When tetragonal HfV<sub>4</sub>Mo<sub>5</sub> (P4/mmm) is calculated with DFT-r2SCAN, the average Hf Bader charge is 0.98 e, the average V Bader charge is 0.64 e and the average Mo Bader charge is -0.71 e.